DFT results

## HfSi2 (Fddd)
r2SCAN results
bulk elastic modulus: 141 GPa

## Pr2Pt2In (P4/mbm)
PBEsol results
bulk elastic modulus: 98 GPa

## Sr2CaTeO6 (P21/c)
r2SCAN results
bulk elastic modulus: 121 GPa

## ErMn6Ge6 (P6/mmm)
r2SCAN results
bulk elastic modulus: 136 GPa